- cubic rubidium potassium zinc fluoride (RbKZn2F6) (Fm-3m): PBEsol ⟨ε∞⟩ 2.481, average lattice thermal conductivity at 300 K 2.228 W/(m·K), isotropic average of the lattice thermal conductivity tensor at 300 K in the absence of isotopic disorder 2.233 W/(m·K), mean long-wavelength refractive index 1.575, birefringence Δn (ne − no) 0.000
- triclinic TaRbSI3Cl (P1): PBEsol ⟨ε∞⟩ 5.438, mean long-wavelength refractive index 2.332
- RbLiTl2BrCl3 (Pm): PBEsol ⟨ε∞⟩ 3.395, mean long-wavelength refractive index 1.843
- orthorhombic In2H2I3Br (Fmm2): BLYP (remark: doubtful) ⟨ε∞⟩ 5.575, mean long-wavelength refractive index 2.361